| Crystal | Space group | Functional | Average volume per atom [A^3/atom] |
|---|---|---|---|
| SrCa5HfO8 | Immm | DFT-r2SCAN | 15.0 |
| Ba$_{2}$CaNBi | P4/mmm, No. 123 | DFT-PBEsol | 29.7 |